Calculated properties

compound  case  theory  remark  result
In atom dissolved interstitially in amorphous WO3  charge +3, mean over cells' lowest sites  r2SCAN  a learned potential made the glass  Bader charge of In 2.13 e; net spin moment 0.0 μB
amorphous multicomponent oxide with In, Ga and Zn cations in a mole ratio of 2:1:1  O atom (neighbours Zn at 1.91 Å (which has 4 O), Zn at 1.98 Å (4 O), In at 2.20 Å (5 O), In at 2.39 Å (6 O); 2.67 Å from the defect) at an O vacancy (charge +2; the missing O was bonded to 3 In and 1 Zn; nearest metals In at 2.2 Å, In at 2.6 Å, Zn at 2.7 Å, In at 2.7 Å and In at 3.3 Å), 1 eV broadening, energy scale calibrated to ZnO's measured peak  LAK with a full core hole on r2SCAN geometries  not checked against measurements; a learned potential made the glass; includes a lasting rearrangement of the glass  peak cross-section of the O K-edge absorption (1st of 4 peaks) 1.01 Mb; peak cross-section of the O K-edge absorption (2nd of 4 peaks) 0.61 Mb; peak cross-section of the O K-edge absorption (3rd of 4 peaks) 0.44 Mb; peak cross-section of the O K-edge absorption (4th of 4 peaks) 0.39 Mb